AgCo6Ir (No. 187), SL with (m, n) = (1, 1) / PET-OMat-S (machine-learned potential) / θ_D^el: 363.3 K